According to phonons alone in r²SCAN, at 300 K, Nb₄SiC₃ MAX phase has an electron MFP at 300 K (r²SCAN, incl. SOC correction if any) of 2.8 nm and a resistivity due to phonon scattering at 300 K, calculated with the r2SCAN functional and any correction for spin-orbit interaction of 50.48 μΩ·cm.
At the DFT-r2SCAN level, the (112̄6) surface of NaPbF₃ [R3c] shows a surface energy γ of 0.40 J m-2.